First-principles data

## paramontroseite VO2, (001) plane strained biaxially by +2%
MACE-MPA-0 (machine-learned potential) results
remark: doubtful: it relaxed to a cell whose proportions differ from the given one's by over 8%
frequency of the lowest Γ-point optical mode (negative values denote imaginary frequencies): 68.90 cm⁻¹

## FeCoAl2 (No. 225), pressure: 10 GPa
LDA results
frequency of the lowest Γ-point optical mode (negative values denote imaginary frequencies): 269.4 cm⁻¹